With r2SCAN+D4, we obtain for ScSiTe (P-3m1) a shear modulus G of 18 GPa and a modulus of elasticity in tension of 46 GPa.
With r2SCAN meta-GGA, we obtain for Ag8LaSn4 (I4/mcm) a mean atomic volume of 22 A^3/atom.
With strained cells' levels (r2SCAN, without spin-orbit coupling), we obtain for MgTe2 (Pnnm) (temperature: 900, bands: hse06, carriers: electrons, doping: 19) an electron DP constant of 1.5 eV.
With r2SCAN meta-GGA, we obtain for orthorhombic nickel monogermanide (Pnma) a bulk modulus B0 of 149 GPa.
Calculations on caesium platinide (Pn-3m) with r2SCAN+rVV10 yield a net magnetic moment μ of 0.0 μB/atom.
Calculations on ordered In0.25Al0.75As (I-42m) with HSE06 hybrid DFT yield a calculated smallest valence-to-conduction band separation at the same k-point of 2.16 eV and a calculated Eg (with SOC) of 2.03 eV.
With rev-vdW-DF2, we obtain for AlSbTe (Pnma) a D_calc of 4.97 g/cm³ and a decomposition energy (negative if stable) of 16 meV per atom.
With r2SCAN meta-GGA, we obtain for IrLaSi3 (I4mm) a shear modulus G of 73 GPa and a modulus of elasticity in tension of 184 GPa.
With Boltzmann equation in r2SCAN+rVV10, we obtain for AgAlSe2 (P212121) (temperature: 300) a direction-averaged lattice contribution to the thermal conductivity at 300 K from Boltzmann transport theory at the r2SCAN level of 0.37 W/(m K), an average frequency-normalised phonon broadening at 300 K from r2SCAN including dispersion interactions of 5.8 % and a relative coherence contribution to the lattice thermal conductivity at 300 K (dispersion-corrected r2SCAN) of 59 %.
With Boltzmann equation in PET-MAD, on a structure that the potential relaxed and DFT didn't, we obtain for yttrium orthoborate (Cmcm) (temperature: 300) a relative coherence contribution to the lattice thermal conductivity at 300 K (BTE, machine-learned potential) of 5.00 %, a 4ph share of the total scattering rate of heat-carrying phonons at 300 K (phonon BTE with an ML potential) of 3.0 %, a Λ50 at 300 K (phonon BTE, MLIP) of 47.5 nm, a lattice thermal conductivity κa at 300 K (Boltzmann transport, ML potential) of 6.08 W/(m K), a κL along b at 300 K (BTE, MLIP) of 6.82 W/(m K) and a κL along c at 300 K (MLIP-BTE) of 8.41 W/(m K).
Calculations on rock-salt SrO (Fm-3m) with r2SCAN meta-GGA yield a formation energy from the elements of -3.0 eV/atom. In experiments on it, the formation enthalpy is -592 kJ/mol (NaCl type, 298 K).
Calculations on BH2NO (Cc) with r2SCAN meta-GGA yield a calculated energy gap of 6.6 eV.